DFT results

At the PBE level, a sheet of GaI3 (on the lattice of InI3) shows a mean distance to the closest neighbouring atom of 2.862 Å, a vertical distance between the top and bottom atoms of 3.239 Å and an average nearest-neighbor distance at the 6-coordinate Ga site of 2.862 Å.
According to PBE, Zr$_3$NbN$_4$ in Cmmm, no. 65 (+2.25% shear strain between [001] and [100]) has a mean distance to the closest neighbouring atom of 2.248 Å, a min. Zr–1NN distance of 2.251 Å and a distance from Zr to its farthest first-shell neighbor of 2.308 Å.
At the PBE+D3(BJ) level, MgH$_4$ZnO$_4$ in P2/m, no. 10 (+2.4% biaxial strain in the (100) plane, other dimensions held) shows a mean distance to the closest neighbouring atom of 1.206 Å and a min. H–1NN distance of 0.973 Å.
According to PBE, PtNiGeSi in Pmn21 (on the lattice of PtPdGeSi) has a mean distance to the closest neighbouring atom of 2.477 Å and an average nearest-neighbor distance at the 10-coordinate Ni site of 2.727 Å.